Computed values

interstitial O near the interface of amorphous ZrO2 on amorphous Al2O3, 0.2 Å into the amorphous Al2O3 from interface 2, bonded to 1 Al + 1 O + 2 Zr at charge 0, bonded to 1 Al + 2 Zr at charge -2 by TASK (remark: one site in one model; not converged with the cell's size; the same calculation in HSE06 missed its lab check) → Et − Ev (0/-2), a-ZrO₂ 1.26 eV